First-principles data

Q: What does HSE06 ΔSCF on r2SCAN+rVV10 geometries give for a surface Hf atom (bonded to 5 O, and to O of the adsorbate; 1.1 Å below the adsorbate-free surface's top heavy atom; one of 2 alike) beside intact adsorbed RuO4 on bare monoclinic HfO2(001) (coverage 0.95 per nm²) (remark: its lab check passed, but had no case like this; the surface is metastable, as it has a lower form; a bond of the surface opens; less sure for a transition metal in a compound)?
A: The Hf 4f7/2 relative binding energy (substrate line set to zero) is 0.00 eV.